DFT results

[DFT-r2SCAN] KIrAsO6 [P312]: E_hull = 54 meV/atom, energy of cohesion = 4.29 eV/atom, mass per unit volume = 5.09 g/cm³, E_form (SOC) = -1.203 eV/atom